DFT results

compound, space group, case, theory, remark, result
Fe7Sn8, P2/m, "(001) surface, ending in half a plane of Fe over Sn", r²SCAN, -, work function 3.9 eV
orthorhombic NiZn₂O₄, Imma, -, r²SCAN, -, magnetisation 0.014 T; spin polarisation at Fermi level 41 %
BaIn2O4, P21/m, interstitial O, r²SCAN with HSE06 band edges, -, unpaired electrons (charge +2) 0.00; unpaired electrons (charge +1) 1; unpaired electrons (charge 0) 0.00; unpaired electrons (charge -1) 1; unpaired electrons (charge -2) 0.00
monoclinic SnPtSe₄, P2/m, -, HSE06, -, computed layer band gap 1.55 eV
La4Si2O7Se3, I41/amd, "O vacancy, site 16h at 0 0.03 0.17", DD-RSH-CAM, further charges may be stable, transition level above valence band (+2/0) 1.84 eV; transition level below conduction band (+2/0) 2.05 eV
Y2ZnSe4, Fd-3m, "Y vacancy, in the growth that favours it most", r²SCAN+rVV10 with HSE06 band edges, further charges may be stable, formation energy with Fermi level at valence band top (charge +3) 2.00 eV; formation energy with Fermi level at valence band top (charge +2) 2.21 eV; formation energy with Fermi level at valence band top (charge +1) 2.40 eV; formation energy with Fermi level at valence band top (charge -1) 4.36 eV; formation energy with Fermi level at valence band top (charge -2) 5.00 eV; formation energy with Fermi level at valence band top (charge -3) 5.59 eV
monoclinic AlGa₃N₄, Cm, "V_N center, Wyckoff position 2a (0.44, 0, 0.77)", r²SCAN with HSE06 band edges, -, zero phonon line (hole capture at charge 0) 3.12 eV; relaxation energy (hole capture at charge 0) 0.67 eV; mean phonon energy (hole capture at charge 0) 51 meV; lower bound on the Huang Rhys factor (hole capture at charge 0) 13.2; classical barrier to nonradiative capture (hole capture at charge 0) 2.21 eV; emission peak if radiative (hole capture at charge 0) 2.44 eV
LaPS, Pnma, "(101) surface, ending in La over LaS, from the bulk band edges", HSE06, -, electron affinity 3.1 eV
Ta₀.₂₅Mn₀.₇₅B₂, P6/mmm, chemically disordered alloy, r²SCAN, -, volume 8 Å³ per atom
cubic Cs₂GeCl₆, Fm-3m, V_Ge center, r²SCAN+rVV10 with HSE06 band edges, -, transition level above valence band (+2/+1) 0.77 eV; transition level below conduction band (+2/+1) 2.69 eV; transition level above valence band (+1/0) 0.93 eV; transition level below conduction band (+1/0) 2.54 eV; transition level above valence band (-1/-2) 3.03 eV; transition level below conduction band (-1/-2) 0.44 eV
Ca13Rh2, P-1, "(132) surface, ending in 3 Ca (out of Ca13Rh2) over Ca10Rh2 (out of Ca13Rh2) and Ca13Rh2", r²SCAN, -, surface energy 0.6 J/m²
TiNbN2, P4/mmm, "neutral N vacancy, site 1b at 0 0 0.5, N-rich", r²SCAN, -, unrelaxed formation energy 2.05 eV; change of net moment 0.0 μB
orthorhombic W₃Sc₂Si₄, Pnma, "neutral V_W center, Wyckoff 8d, x = 0.17, y = 0.62, z = 0.33, tungsten-rich growth", r²SCAN, -, unrelaxed formation energy 2.17 eV; change of net moment 0.0 μB
(100)-oriented Ti3P-type La₃Ge surface, -, terminated by La over Ge, r²SCAN, -, outer atoms move out from slab middle (La) -0.12 Å
(001)-oriented orthorhombic SnFeZnO₄ surface, Imma, terminated by Sn₂O₄ over Zn, r²SCAN, -, work function 3.9 eV
monoclinic Bi₂O₆S, C2/c, Mg_Bi center, r²SCAN with HSE06 band edges, -, unpaired electrons (charge +2) 1; unpaired electrons (charge +1) 0.00; unpaired electrons (charge -1) 0.00